{"formula": "one Al atom replacing In in the vicinity of the bixbyite-type In2O3(001)/amorphous Al2O3 interface", "case": "1.1 Å into the bixbyite In2O3 from interface 1", "xc": "r2SCAN", "remark": "one site in one model; shallow levels aren't counted", "lowest-energy charge state when the Fermi level lies at the valence band edge of bixbyite In2O3 [e]": 1, "q_stable (E_F = E_CBM of bixbyite In2O3) [e]": 0.00}